We ran PBEsol on a (001) slab of Al$_{2}$Ge$_{2}$O$_{7}$ (C2/c) (4.6 Å film) and found that its electron affinity is 3.3 eV.
We ran PBE0@PBE on a (001) slab of Ruddlesden-Popper Ba$_{2}$PbO$_{4}$ (13.3 Å film) and found that its electron affinity is 2.1 eV.
When a 2D sheet of W$_{2}$Te$_{3}$S is calculated with HSE06 (remark: doubtful), the electron affinity is 3.2 eV.
When a 2D sheet of Si$_{3}$H (with Cl for the outermost H) is calculated with LDA, the electron affinity is 5.0 eV.
When a 2D sheet of 1T-SnSe$_{2}$ (5 layers) is calculated with PBE+D3(BJ), the electron affinity is 5.3 eV. As measured, SnSe2 (P-3m1) has an electron affinity of 5.18 eV (n-type).
When a (11-20) slab of MgGeN$_{2}$ (R-3m) (5.9 Å film) is calculated with PBE, the electron affinity is 3.7 eV.
When a (001) slab of ZrNF (P2$_{1}$/c) (5.3 Å film) is calculated with HSE06@PBE, the electron affinity is 1.3 eV.
We ran HSE06@PBE on a (11-20) slab of NaYS$_{2}$ (R-3m) (7.9 Å film) and found that its electron affinity is 2.1 eV.
When a 2D sheet of GeSb$_{2}$STe$_{3}$ (R3m) (1 layer) is calculated with HSE06 (remark: doubtful), the electron affinity is 4.2 eV.
When the (11-20) surface of In2AlP2As (P3m1) (4.2 Å film) is calculated with r2SCAN+D3(BJ), the electron affinity is 3.6 eV.
We ran HSE06@PBE on a (311) slab of SrH$_{2}$ (Fm-3m) (10.6 Å film) and found that its electron affinity is 1.7 eV.
We ran LDA on a (001) slab of Na$_{4}$SnS$_{4}$ (P-42$_{1}$c) (13.9 Å film) and found that its electron affinity is 4.1 eV.
When a thin (10-10)-oriented layer of ZnS (about 10 Å thick, with O for the outermost S) is calculated with LDA, the electron affinity is 4.6 eV.
We ran PBEsol on a (11-20) slab of MgZnTe$_{2}$ (P3m1) (4.4 Å film) and found that its electron affinity is 3.0 eV.
When a (0001) slab of beta-Ge$_{3}$N$_{4}$ (7.8 Å film) is calculated with LDA, the electron affinity is 5.6 eV.
When the (001) surface of ZnWO4 (P2/c) (4.9 Å film) is calculated with optB88-vdW, the electron affinity is 4.2 eV.
We ran PBE+D3 on a (11-20) slab of In$_{5}$Sb$_{4}$Bi (R3m) (4.6 Å film) and found that its electron affinity is 3.4 eV.
When a sheet of Sn3S3TeSe2 is calculated with PBE (remark: doubtful), the electron affinity is 5.6 eV.
When the (11-20) surface of Ga2PAs (P3m1) (7.9 Å film) is calculated with PBE, the electron affinity is 3.8 eV.
When a 2D sheet of HfPtS$_{4}$ (P2/m) (1 layer) is calculated with optB88-vdW (remark: doubtful: the cell's symmetry or starting geometry may have kept it from a lower structure), the electron affinity is 5.5 eV.
We ran rVV10 on a 2D sheet of 1T-Sc$_{2}$CCl$_{2}$ (2 layers) and found that its electron affinity is 5.2 eV.
When a sheet of hexagonal GaTe (P63/mmc) (3 layers) is calculated with PBE+D3, the electron affinity is 4.2 eV.
We ran LDA on the (001) surface of α-CsReO4 (I41/amd) (11.0 Å film) and found that its electron affinity is 3.5 eV.
We ran PBEsol on a (0001) film of Ga2O3 (about 9 Å thick, with Al for the outermost Ga) and found that its electron affinity is 3.8 eV.
We ran r²SCAN on the (110) surface of gamma-CuBr (F-43m) (15.8 Å film) (remark: doubtful: the cells may differ in a second way, such as a distortion that only some of them made, so their differences needn't come from the stated change) and found that its electron affinity is 4.0 eV.
When a (110) slab of cubic AlSb (13.2 Å film) is calculated with HSE06@PBE, the electron affinity is 3.9 eV. As measured, it has an electron affinity of 3.65 eV (single crystal, (110) face, photoelectric threshold minus gap).
When a 2D sheet of Hf$_{3}$Se$_{2}$S$_{3}$Te is calculated with LDA (remark: doubtful), the electron affinity is 5.2 eV.
We ran LDA on a 2D sheet of Sb$_{2}$SeTe$_{2}$ (R3m) (2 layers) (remark: doubtful) and found that its electron affinity is 4.4 eV.
When the (0001) surface of Y2O3 (R-3c) (5.0 Å film) is calculated with PBEsol, the electron affinity is 1.3 eV. Experiment gives Y2O3 (Ia-3) an electron affinity of 1.84 eV.
When a (110) film of InP (about 10 Å thick, with As for the outermost P) is calculated with PBEsol, the electron affinity is 4.1 eV.
We ran r2SCANh on the (100) surface of Pb3STe2 (I4/mmm) (8.9 Å film) and found that its electron affinity is 3.8 eV.
We ran HSE06 on the (001) surface of ThGeO4 (I41/a) (14.3 Å film) and found that its electron affinity is 2.2 eV.